Computed values

[optB86b-vdW] 3-layer stack of H-MoTe2 in AbA BcB AbA stacking, bottom-up stacking notation, uppercase anions (remark: not checked against measurements): average electrostatic potential at the atoms of layer 2 relative to those of layer 1 (layers numbered from the bottom) = -42.3 mV, average electrostatic potential at the atoms of layer 3 relative to those of layer 2 (layers numbered from the bottom) = 42.3 mV
[DFT-PBEsol] (2×1) reconstruction of clean Si(001), band of the Si-H stretch of SiH bonded to three Si (one mode per cell) at the reacting site after the step Si2H6(g) → Si2H5* + H* (at the two atoms of one dimer (bare Si and bare Si)), lateral cell size 2.4 nm² (remark: the product may have lower forms): band position (harmonic approximation) = 2086 cm⁻¹
[ωB97X-D3(BJ)] gaseous RuCl3(NH2)⁻, quartet, anion of: amidotrichlororuthenium (remark: a ground state's spin is unsure): vibrational zero-point energy = 0.776 eV, lowest harmonic vibrational frequency = 55 cm⁻¹, highest harmonic frequency = 3705 cm⁻¹
[DD-r2SCAN] m-hafnium oxide, pair made of an interstitial hydrogen atom and an interstitial hydrogen atom (H_i–H_i), M_tot = 1 μ_B at q = -1, M_tot = 0 μ_B at q = -2, metastable state at q = -2 (remark: one charge is never the lowest (negative U); the pair isn't bound at some charges; the host also self-traps holes; such values missed their lab check): E_em^vert (h⁺ capture, initial q = -2) = 1.68 eV